Within rev-vdW-DF2, the splitting of surface-bound SiH<sub>3</sub>N(CH<sub>3</sub>)<sub>2</sub> into adsorbed SiH<sub>2</sub>N(CH<sub>3</sub>)<sub>2</sub> and one hydrogen adatom on the silicon-terminated (112) face of tetragonal MoSi<sub>2</sub> precovered with 14.5 fluorine atoms per square nanometer (surface cell area 1.24 nm²) (remark: this method missed its lab check on clean surfaces' barriers; the surface itself rearranges; the layer has a lower arrangement that the search missed; the barrier may be too high, as the path starts above the reactants' lowest state; the layer rearranges into a higher form than its reference, and a lower one may exist; may include a further rebuilding of the surface) is found to have an E<sub>a</sub> from the adsorbed reactant of 1.31 eV.
CH<sub>3</sub>CHCH<sub>3</sub>* → CH<sub>3</sub>CHCH<sub>2</sub>* + H* on Al/Cu-terminated θ-CuAl<sub>2</sub>(101) was studied in rev-vdW-DF2 (remark: this method missed its lab check), where its E<sub>a</sub> from the adsorbed reactant equals 1.44 eV.
H transfer from adsorbed CH<sub>3</sub>CH(CH<sub>3</sub>)OH to the surface, leaving adsorbed CH<sub>3</sub>CH(CH<sub>2</sub>)OH, on Ir(111) already bearing 1.9 MeCp ligands per square nanometer (surface cell area 1.61 nm²) was studied in RPBE//rev-vdW-DF2 (remark: the reactant is unbound in this method, so this means little), where its E<sub>a</sub> from the adsorbed reactant equals 1.42 eV.
the dissociation step *CH<sub>3</sub>OH → *CH<sub>3</sub> + *OH on O/Mo(110) with 8.0 O atoms per nm² already on the surface (surface cell area 1.12 nm²) was studied in RPBE//rev-vdW-DF2, where its E<sub>a</sub> from the adsorbed reactant equals 1.18 eV, its reverse E<sub>a</sub> relative to isolated adsorbed products equals 2.05 eV and its transition-state destabilization relative to the clean surface, both energies referenced to the gas (positive = less stable) equals -0.01 eV.
the elementary step N<sub>2</sub>O* → NO* + N* on the Ru(0001) surface precovered by 3.1 Me-amd nm⁻² (1.59 nm² cell, Me-amd: N,N'-dimethylacetamidinate) was studied in rev-vdW-DF2 (remark: this method missed its lab check on clean surfaces' barriers), where its E<sub>a</sub> from the adsorbed reactant equals 0.20 eV and its apparent activation energy relative to the gas-phase reactant equals -1.04 eV.
the reaction Rh(EtCp)(cod)* → Rh(cyclo[CCH2CH2CHCHCH2CH2CH])(EtCp)* + H* on Rh(211) precovered with 7.9 O per nm² (1.78 nm² cell, cod: 1,5-cyclooctadiene) was studied in r2SCAN+rVV10//rev-vdW-DF2 (remark: the same calculation in rev-vdW-DF2 missed its lab check on clean surfaces' barriers; the layer rearranges into a higher form than its reference, and a lower one may exist; the slab's lower magnetic state isn't used), where its E<sub>a</sub> from the adsorbed reactant equals 0.57 eV and its apparent activation energy relative to the gas-phase reactant equals -1.31 eV.
Within rev-vdW-DF2, the reaction SiH3CH3* → SiH2CH3* + H* on Ni/Si-terminated NiSi(111) precovered with 1.3 iPr-amd per nm² (1.54 nm² cell, iPr-amd: N,N'-diisopropylacetamidinate) (remark: this method missed its lab check on clean surfaces' barriers; an adsorbed state may be short-lived; only an estimate, as no saddle converged) is found to have an E<sub>a</sub> from the adsorbed reactant of 0.23 eV.
Within RPBE//rev-vdW-DF2, Ta(CH<sub>3</sub>O)<sub>4</sub>(NH<sub>3</sub>)* → Ta(CH<sub>3</sub>O)<sub>4</sub>* + NH<sub>3</sub>* on TaN(10-11) (ε phase, N-term.) is found to have an E<sub>a</sub> from the adsorbed reactant of 0.51 eV.
Within r2SCAN+rVV10//rev-vdW-DF2, the reaction Ni(iPr-dad)* → Ni(CH3CH(CH2)NCHCHNCH(CH3)CH3)* + H* on Al-terminated NiAl(100) (iPr-dad: 1,4-diisopropyl-1,4-diazabutadiene) (remark: the same calculation in rev-vdW-DF2 missed its lab check) is found to have an E<sub>a</sub> from the adsorbed reactant of 1.24 eV.
Within rev-vdW-DF2, the reaction Ru(dmbd)(CO)3* → Ru(CO)3* + dmbd* on Al-terminated RuAl(100) precovered with 1.9 CH3CH(CH2)CH3 per nm² (1.61 nm² cell, dmbd: 2,3-dimethylbutadiene) (remark: this method missed its lab check on clean surfaces' barriers; DFT didn't follow the whole path) is found to have an E<sub>a</sub> from the adsorbed reactant of 0.43 eV.
the reaction Co(Me-amd)2* → Co(Me-amd)* + Me-amd* on Si-terminated CoSi2(111) precovered with 8.1 H per nm² (1.49 nm² cell, Me-amd: N,N'-dimethylacetamidinate) was studied in optB88-vdW//rev-vdW-DF2 (remark: the same calculation in rev-vdW-DF2 missed its lab check on clean surfaces' barriers; it may split as it lands; the layer has a lower arrangement that the search missed; the saddle has no imaginary mode on a rigid slab), where its E<sub>a</sub> from the adsorbed reactant equals 0.57 eV.
Within optB88-vdW//rev-vdW-DF2, SiF<sub>3</sub>CH<sub>3</sub>(a) → CH<sub>3</sub>(a) + SiF<sub>3</sub>(a) at the Si-terminated Mo<sub>5</sub>Si<sub>3</sub>(110) surface (remark: the same calculation in rev-vdW-DF2 missed its lab check) is found to have an E<sub>a</sub> from the adsorbed reactant of 1.89 eV and an apparent activation energy relative to the gas-phase reactant of 1.49 eV.